Computed values

At the SevenNet-l3i5 (machine-learned potential) level, Y3ZrO (Pm-3m) shows a ΔEf of -1.10 eV/atom.